Q: What does MACE-MPA-0+D3(BJ) (machine-learned potential) give for Ag2Zn2TeO6 (No. 12)?
A: The Hill shear modulus is 21.13 GPa, the E_Hill is 56.87 GPa, the Poisson's ratio (Voigt–Reuss–Hill average) is 0.346, the longitudinal wave speed cL in a polycrystal is 3.847 km s⁻¹, the shear sound speed (polycrystalline) is 1.867 km s⁻¹ and the Debye temperature (elastic) is 258.0 K.